According to transition-state theory on r2SCAN+rVV10 (no better than guessing on published processes), the initial uptake of MoO2Cl2 with no inhibitor on adsorbate-free Mo(110) paired with AlN(0001) bearing one NH2 or NH3 on each surface Al atom in a 3:1 ratio (precursor at 10 Pa) (remark: this method missed its lab check on sticking probabilities; first steps on ideal surfaces, not a film's selectivity; the limits are for a further step that takes 1 s or no time; this approach missed its lab check on selectivity; uptake on AlN is rough; uptake on Mo(110) may be too high) has a minimum log10 ratio of the uptake rate on Mo(110) to that on AlN at 250 °C of 2.1, a minimum log10 ratio of the uptake rate on Mo(110) to that on AlN at 400 °C of 2.9, a minimum log10 ratio of the uptake rate on Mo(110) to that on AlN at 550 °C of 3.4, an upper limit of log10(R_Mo(110)/R_AlN) for uptake at 250 °C of 5.4, an upper limit of log10(R_Mo(110)/R_AlN) for uptake at 400 °C of 5.5 and an upper limit of log10(R_Mo(110)/R_AlN) for uptake at 550 °C of 5.5.